## tetragonal V2RhCo (#123)
PET-OMat-S (machine-learned potential) results
softest optical mode frequency at q = 0 (negative if unstable): 108.7 cm^-1

## Fe2NiSn (P4/mmm)
HSE06 results
theoretical electronic band gap: 0.0 eV

## B2 TiRu (#221), -0.5% [111] uniaxial strain
TPSS results
electronic DOS in a window of about ±0.2 eV centered on the Fermi energy: 0.263 states/eV per atom
Fermi velocity averaged over the Fermi surface: 6.846 10⁵ m/s
strain energy: 0.386 meV/atom
uniaxial stress (tension positive): -1.285 GPa

## tetragonal USbTe (#139)
PET-OMat-S (machine-learned potential) results
formation energy from the elements: -0.5 eV/atom

## C6H8F4Hg2N2 (P-1)
HSE06+D3(BJ) results
remark: without LO-TO splitting
highest optical phonon frequency at Γ: 3246 cm^-1

## Ba2Cu2NiO2Se2 (I4/mmm)
MS1 results
theoretical electronic band gap: 0.0 eV

## orthorhombic Mg2Cd2SSe2Te (#38)
optB86b-vdW results
theoretical electronic band gap: 1.0 eV

## orthorhombic TaW3Ir2 (#65), in the TaW3Cu2 lattice
LDA results
electronic DOS in a window of about ±0.2 eV centered on the Fermi energy: 0.599 states/eV per atom